{"formula": "Co3Pt2Al", "sg": "P4/mmm", "xc": "DFT-r2SCAN", "lattice constant a [Å]": 2.713, "lattice constant c [Å]": 10.60, "density [g/cm³]": 12.64, "mean distance to the nearest neighbour [Å]": 2.583, "shortest distance between two atoms [Å]": 2.513}
{"formula": "PdZn3", "sg": "I4/mmm", "case": "(1 0 0) surface, 5.7 Å film", "xc": "DFT-PBEsol", "mean distance to the nearest neighbour [Å]": 2.624, "distance between the film's outermost nuclei [Å]": 4.056, "shortest distance between two atoms [Å]": 2.550}